First-principles data

We ran r²SCAN on CuNb(PO4)2 in P21/m and found that its nearest neighbours (P–O) is 1.48 Å, its nearest neighbours (Cu–O) is 1.90 Å and its nearest neighbours (Nb–O) is 1.95 Å. We ran r²SCAN on GdCuO2 in P63/mmc and found that its mean electron mass is 1.10 electron masses.